Ruddlesden-Popper Sr2TiO4 (space group I4/mmm), +3% shear strain between [100] and [001] by r2SCAN meta-GGA → static dielectric constant 59.3; vs measured: unstrained Sr2TiO4 (I4/mmm): static permittivity = 50
Ir2CoNiCu2Al6 (space group I4mm) by DFT (PBEsol) → formation energy -0.60 eV per atom
Rb3K3Hg3Te2Se (space group Imm2) by r2SCAN meta-GGA → density 4.994 g/cm³, mean distance to the nearest neighbour 3.528 Å, lattice constant a 5.879 Å, lattice constant b 17.68 Å, lattice constant c 8.378 Å, mean distance from Te to its 8 nearest neighbours 3.675 Å
InGaAsBi (space group P3m1), on the lattice of InGaPBi by r2SCAN+SOC → calculated band gap 0.00 eV
Lu2Ga (space group I4/mmm) by DFT (PBEsol) → volume 23.0 Å³ per atom
CdGaAlSSe3 (space group P1) by HSE12 (remark: without LO-TO splitting) → highest zone-center phonon 422 cm⁻¹
BaSr (space group P63/mmc) by HISS+SOC → density of states within about 0.2 eV of the Fermi level 1.185 states/eV per atom
GeAs4STe6 (space group P-3m1) by rVV10 → bulk modulus 40 GPa